Calculated properties

orthorhombic TaGeSi in Cmmm, no. 65 by r2SCAN+SOC → density of states within about 0.2 eV of the Fermi level 0.259 states/eV per atom
RuBiSe in P21/c by PBE0 → theoretical smallest direct gap 1.560 eV
hexagonal Ta2Nb3VN6 in P-6m2, no. 187 by PBEsol+DMFT → largest lasting moment of a d shell in the paramagnet 0.249 μB, largest instantaneous moment of a d shell 1.746 μB, mass enhancement of the quasiparticles 1.138
orthorhombic YAuSSe in Cmm2, no. 35 by DFT (r2SCAN) → theoretical smallest direct gap 0.708 eV
cubic NaSrAs in F-43m, no. 216 by hybrid DFT (HSE06) → theoretical band gap 1.98 eV
monoclinic YScCu4 in C2/m, no. 12 by DFT (PBEsol) → bulk modulus 94 GPa
tetragonal RbCsTe in P4/nmm, no. 129 by DFT (PBEsol) → theoretical smallest direct gap 1.627 eV
WC-type hafnium monosulfide, -2.4% biaxial strain in the (11-20) plane by DFT (LDA) → density of states within about 0.2 eV of the Fermi level 0.074 states/eV per atom